Computed values

r²SCAN predicts that Co₅Y [Cmmm] (element: Co) has a Vzz(Co) of -5.48 10²¹ V/m², an asymmetry parameter of the electric field gradient at the cobalt site of 0.48, a quadrupolar coupling constant (CQ) of ⁵⁹Co of 55.63 MHz and a ν_NQR of the highest-frequency ⁵⁹Co line of 11.64 MHz.